First-principles data

PBEsol gives In3NPSb (Cm, No. 8) a density of states within about 0.4 eV of the Fermi level of 0.190 states/eV per atom.
PBEsol gives In2PAs (P4/mmm, No. 123) a formation energy of -0.04 eV per atom.
r2SCAN gives the (010) surface of HfZr2MoC4 (C2/m) (4.8 Å film) a work function of 3.56 eV.
TPSS predicts that CaMg2Au3 (P4/mmm, No. 123) has a calculated band gap of 0.00 eV.
PET-OMAD-S+D3(BJ) (machine-learned potential) predicts that a two-dimensional (2D) nanosheet of Ga2Te5 (C2/m, No. 12) (1 layer thick) has a cleavage energy of 0.63 J/m².
HSE06 gives a (010) slab of K2BaCd2Te4 (C2/m, No. 12) (9.2 Å thick film) a calculated band gap of 1.49 eV.
r2SCAN gives the point defect Fe_Ni in BaNi2Ge (R-3m, No. 166) (substitution level 1/16) a density of states within about 0.4 eV of the Fermi level of 0.644 states/eV per atom, a spin polarisation near the Fermi level of -0.23 %, a net spin moment of the cell of 2.674 μB and a largest spin moment on one atom of 2.771 μB.
HSE06+D3(BJ) predicts that the point defect P_Se (site 2 of 4) in Hf2ZrSnSe8 (P2/m, No. 10) (substitution level 1/16) (remark: doubtful: it includes the strain energy of another functional's geometry) has a substitution energy of 2.45 eV.